Calculated properties

Formula; Case; Functional; Remark; Breaking Ru-C bond distance at the TS [Å]; Absolute value of the transition-state imaginary frequency, frozen slab [cm-1]; net Bader charge of the adsorbate at the transition state [e]; ZPE correction to the forward barrier [eV]
the reaction Ru(CH3CH)* → Ru* + CH3CH* on Ru(10-15); -; rev-vdW-DF2; -; 3.08; 93; -0.39; -0.02
reaction Ru(CH3C(O)CC(CH3)O)(acac)* → Ru(acac)* + CH3C(O)CC(CH3)O* on Al-terminated RuAl(100); acac: acetylacetonate; rev-vdW-DF2; the barrier may be far too high, as the path may not begin at the reactant's lowest pose; 3.07; 122; -3.54; -0.01